Simulation summary

Q: What does rev-vdW-DF2//r²SCAN+rVV10 give for the etch reaction HfF4(s) + 4 H2O(g) → Hf(OH)4(g) + 4 HF(g) of HfF<sub>4</sub> (bulk) (space group C2/c) (remark: only r2SCAN+rVV10 has a lab check's verdict)?
A: The overall reaction energy per atom removed is 4.17 eV.

Q: What does DFT (r2SCAN) give for an O atom (bonded to 2 Ga and 1 Zn at 1.87 to 2.00 Å) in amorphous Ga-Zn oxide (Ga:Zn = 2:1) (defect-free, quenched sample 8) (remark: such values missed their lab check; a learned potential made the glass)?
A: The quadrupole coupling C_Q of ¹⁷O is 2.73 MHz and the field-gradient asymmetry η is 0.63.

Task: estimate the r²SCAN+rVV10 result for a C atom (bonded to 3 H and O; one of 3 alike) of intact adsorbed Al(OMe)3 on hydroxyl-terminated α-Al<sub>2</sub>O<sub>3</sub>(0001) at a bridging OH coverage of 15.3 nm⁻² (adsorbate coverage of 0.73 per nm²).
Answer: shortest bond length C-H 1.09 Å, longest bond length C-H 1.10 Å, bond length C-O 1.41 Å and height above the adsorbate-free surface's top heavy atom 3.5 Å

Task: estimate the DFT (r2SCAN) result for the complex formed by a C-for-N substitution and a C-for-N substitution in aluminium nitride (charge +4, Cs symmetry, atom: one of the defect's two C, with 1 C and 2 Al as neighbours).
Answer: single-atom (Einstein) wavenumber (stiffest axis, with all other atoms held) 1304 cm-1, single-atom (Einstein) wavenumber (middle axis, with all other atoms held) 528 cm-1 and single-atom (Einstein) wavenumber (softest axis, with all other atoms held) 249 cm-1

Task: estimate the G0W0@ωB97X-D3(BJ)//ωB97X-D3(BJ) result for gaseous InMe2(NC4H8) (name: dimethyl(pyrrolidino)indium) (remark: not checked against measurements).
Answer: binding energy of occupied level 14 (counted from the highest, with levels of like energy grouped) 21.5 eV, binding energy of occupied level 15 (counted from the highest, with levels of like energy grouped) 22.7 eV, binding energy of occupied level 16 (counted from the highest, with levels of like energy grouped) 23.0 eV, binding energy of occupied level 17 (counted from the highest, with levels of like energy grouped) 23.7 eV, binding energy of occupied level 18 (counted from the highest, with levels of like energy grouped) 23.8 eV and binding energy of occupied level 19 (counted from the highest, with levels of like energy grouped) 24.0 eV

Q: What does HISS + transition-state theory with r²SCAN prefactors give for interstitial O in amorphous In-Ga-Zn oxide (In:Ga:Zn = 5:1:3) (mean over sites) (remark: a learned potential made the glass; not checked against measurements; it may sooner change its charge at most sites; a lower hop is often missed)?
A: The log10 of the lowest-barrier hop's rate per second (charge -2, the spare oxide ion moves on, at 100 °C) is -0.9, the log10 of the lowest-barrier hop's rate per second (charge -2, the spare oxide ion moves on, at 250 °C) is 3.2 and the log10 of the lowest-barrier hop's rate per second (charge -2, the spare oxide ion moves on, at 400 °C) is 5.6.

Q: What does DFT (r2SCAN) give for interstitial H near the interface of Hf<sub>0.5</sub>Zr<sub>0.5</sub>O<sub>2</sub>/SiO<sub>2</sub> on Si(001) (0.7 Å on the SiO<sub>2</sub> side of interface 2, the first interface of SiO<sub>2</sub> with Hf<sub>0.5</sub>Zr<sub>0.5</sub>O<sub>2</sub>, bonds to 1 O (q = +1), to 1 Hf (q = -1)) (remark: one site in one model; one charge is only metastable; the H stays a proton, with its electrons on the stack's own atoms; its depth differs with its charge; the same calculation in HSE06 missed its lab check)?
A: The transition level above valence band of Si (0/-1) is -1.70 eV.

Q: What does rev-vdW-DF2 give for HCl adsorbed on Ni-terminated δ-Ni2Si(100) (axes b < a < c) precovered with 15.3 Si per nm² (1.05 nm² cell) (remark: this method missed its lab check on clean surfaces; an adsorbed state may be short-lived; it binds differently on the clean surface)?
A: The change in adsorption energy from the clean surface (positive if weaker) is 0.12 eV.

Q: What does ωB97M-V/SMD//B3LYP-D4 give for the Si(OSiH<sub>3</sub>)(OH)F-OSiH<sub>3</sub> + 2 HF reaction (aqueous, Si-O cleavage, SiO<sub>2</sub> cluster model) (associative mechanism, 3 additional explicit waters, preformed etchant complex at 1 mol/L) (remark: this method missed its lab check)?
A: The Gibbs energy of the reactant complex relative to the separated reactants (25 °C) is 23.2 kJ/mol, the Gibbs energy of the first transition state relative to the separated reactants (Si-F forms, 25 °C) is 47.6 kJ/mol, the Gibbs energy of the first intermediate relative to the separated reactants (adduct, 25 °C) is 29.4 kJ/mol, the Gibbs energy of the second transition state relative to the separated reactants (3 H transfers, 25 °C) is 40.6 kJ/mol, the Gibbs energy of the second intermediate relative to the separated reactants (adduct, 25 °C) is 35.1 kJ/mol and the Gibbs energy of the third transition state relative to the separated reactants (Si-O breaks, 25 °C) is 42.5 kJ/mol.

Q: What does PBE0-D3(BJ)//ωB97X-D3(BJ) give for the gas-phase dissociative ionization e⁻ + PtCpMe3 → PtMe3 + Cp⁺ + 2 e⁻ (remark: not checked against measurements)?
A: The thermochemical threshold energy at 0 K is 11.39 eV.

Task: estimate the HISS result for a single oxygen vacancy near the interface between (100)-oriented orthorhombic HfO<sub>2</sub> and the amorphous SiO<sub>2</sub> beneath it (a-SiO<sub>2</sub> side, 4.6 Å from interface 2, site with 2 Si nearest neighbors) (remark: one site in one model; not converged with the cell's size; the same calculation in HSE06 missed its lab check).
Answer: effective correlation energy U (charge +1) -2.75 eV

Q: What does DFT (r2SCAN) give for polar Pca2₁ Hf<sub>0.25</sub>Zr<sub>0.75</sub>O<sub>2</sub> containing Mg on 3.12% of cation sites together with compensating O-site vacancies on 1.56% of O sites (stress-free, one Zr<sub>24</sub>Hf<sub>7</sub>MgO<sub>63</sub> SQS, monodomain, 1 = long axis, 3 = polarization direction with fluorite as the nonpolar reference) (remark: not checked against measurements)?
A: The elastic constant C11 is 341 GPa, the elastic constant C22 is 380 GPa, the elastic constant C33 is 383 GPa, the elastic constant C23 is 125 GPa, the elastic constant C13 is 100 GPa and the elastic constant C12 is 130 GPa.

Task: estimate the r²SCAN ΔSCF on r²SCAN+rVV10 geometries result for a C atom (in C3H7O; bonded to 3 H and C; one of 2 alike) of reacted Ti(OiPr)4 (split into C9H21O3Ti (on O and Zr) and C3H7O (on Zr)) on bare monoclinic ZrO2(-111) (coverage 0.56 per nm²) (remark: its lab check passed, but had no case like this; other products may be lower).
Answer: core-level C 1s binding energy (from the vacuum level of the adsorbate-free surface, calibrated to one measured line) 289.45 eV

Task: estimate the DFT (r2SCAN) result for beryllium telluride (space group F-43m, cubic) (under uniaxial tension along [111], all other stress components relaxed).
Answer: transverse strain (perpendicular to the load and to [1-10], at 1% tensile strain) -0.2 %, transverse strain (perpendicular to the load and to [1-10], at 2.5% tensile strain) -0.4 %, transverse strain (perpendicular to the load and to [1-10], at 5% tensile strain) -0.7 %, transverse strain (perpendicular to the load and to [1-10], at 7.5% tensile strain) -1.0 %, transverse strain (perpendicular to the load and to [1-10], at 10% tensile strain) -1.2 % and transverse strain (perpendicular to the load and to [1-10], at 12.5% tensile strain) -1.3 %

Q: What does HSE06 on r²SCAN geometries give for a Zn atom (bonded to 4 O at 1.93 to 2.01 Å) in a-InGaZnO (In:Ga:Zn = 3:1:1) (no defects, quench #7) (remark: such values missed their lab check; a learned potential made the glass)?
A: The quadrupole coupling C_Q of ⁶⁷Zn is 13.7 MHz.

Task: estimate the rev-vdW-DF2 result for HF on θ-CuAl<sub>2</sub>(101), Al/Cu termination (remark: this method missed its lab check on binding energies).
Answer: harmonic free energy of adsorption at 10 Pa (200 °C) 0.68 eV, harmonic free energy of adsorption at 10 Pa (300 °C) 0.87 eV and harmonic free energy of adsorption at 10 Pa (400 °C) 1.06 eV

Q: What does r²SCAN + Landauer transport give for Ta_Ru substitution at the Σ3 (111)[1-10] STGB in CsCl-type RuAl (6.49 solute atoms/nm²) (remark: this method missed its lab check on pure metals' clean boundaries; may not be converged)?
A: The specific resistance added to the clean boundary's is 2.2 fΩ m², the specific resistance is 3.71 fΩ m², the mean electron reflection probability is 83.7 % and the Landauer conductance per area is 0.2258 ×10¹⁵ S/m².

Q: What does DD-PBE0 on HSE06 geometries give for Mg on Hf's site next to S on O's site in monoclinic HfO2 (space group P21/c) (charge +1, spin 1/2, on the O site with 3 Hf at a mean 2.08 Å, about C1 symmetry, nucleus: O with 1 S at 1.61 Å, 2 Hf at 2.15 to 2.31 Å and 1 Mg at 2.47 Å, 1.61 Å from the atom with the most spin) (remark: this charge is never the stable one)?
A: The isotropic ¹⁷O hyperfine coupling a is -10.4 MHz, the axial ¹⁷O hyperfine coupling b (A∥ = a + 2b) is -20.3 MHz, the quadrupole coupling eQVzz/h of ¹⁷O is -8.85 MHz and the net spin on the atom (in its Voronoi cell) is 0.112 electrons.

Task: estimate the hybrid DFT (HSE06) result for near-interfacial V_O defect with one F atom added, a-Al<sub>2</sub>O<sub>3</sub> on a-SiO<sub>2</sub> (1.7 Å deep in a-SiO<sub>2</sub>, measured from interface 1) (remark: one site in one model; one charge is only metastable; this method missed its lab check).
Answer: transition level above valence band of amorphous Al2O3 (+1/0) 5.97 eV

Q: What does RPBE ΔSCF on r²SCAN+rVV10 geometries give for a C atom (bonded to 2 H, N and C) of intact adsorbed HNEtMe on Si-terminated bare CoSi<sub>2</sub>(111) surface (outermost trilayer Si-Co-Si) (adsorbate coverage of 0.91 per nm²) (remark: its lab check passed, but had no case like this)?
A: The core-level C 1s binding energy (from the Fermi level, calibrated to one measured line) is 286.06 eV.

Q: What does r²SCAN ΔSCF give for a Ga atom (with a share of the trapped electrons; neighbours O at 1.88, 1.88 and 1.91 Å; nearest metal In at 2.58 Å; 3.11 Å from the defect) at an O vacancy holding one H (charge -1; as H on metal; the missing O was bonded to 3 In; nearest metals In at 1.8 Å, In at 2.3 Å, In at 2.5 Å, Zn at 2.9 Å and Ga at 3.0 Å) in a-InGaZnO (In:Ga:Zn = 2:3:1) (remark: not checked against measurements; a learned potential made the glass; metals trap two of the electrons, and in HSE06 such forms are almost never as stable as charge +1; without the cell's charged background, about 0.2 eV higher per unit of positive charge)?
A: The core-level Ga 2p binding-energy shift (relative to its element's mean in the defect-free film) is -0.41 eV.

Task: estimate the ωB97M-V/SMD//B3LYP-D4 result for the third intermediate in the aqueous cleavage of the Si-O bond of Si(OSiH3)3-OSiH3 (a cluster model of SiO2) by two HF (3 further explicit waters, etchant at 1 mol/L, its parts already together, associative path; at this point: adduct).
Answer: Si-O Wiberg bond order (bond to the leaving group) 0.31, intrinsic atomic orbital charge on the central Si 1.92 e, intrinsic atomic orbital charge on the leaving O -0.84 e and Si-F Wiberg bond order (new bond) 0.52

Q: What does r²SCAN+rVV10 give for the reaction Ge-O + HCl → Ge-Cl + H-O of one molecule with one Ge-O bond in amorphous GeO2 (at one 1.74 Å bond picked as typical, with the attacked Ge bonded to 4 O, and the leaving O to 2 Ge at an angle of 126° to the bond) (remark: barely checked against measurements; a learned potential made the glass; probably about 0.2 eV too low, to judge by coupled cluster on molecules; the highest of 2 saddles; the attacked bond doesn't fully break)?
A: The transition-state energy (relative to the free gas and the empty glass) is 0.63 eV and the activation barrier (from the molecule's lowest state beside the bond) is 0.83 eV.

Task: estimate the RPBE//rev-vdW-DF2 result for the decomposition SiI<sub>3</sub>CH<sub>3</sub>* → CH<sub>3</sub>* + SiI<sub>3</sub>* on MoSi<sub>2</sub>(110) (tetragonal, Mo/Si-terminated) (remark: not checked against measurements).
Answer: reaction energy (each species adsorbed separately) 0.32 eV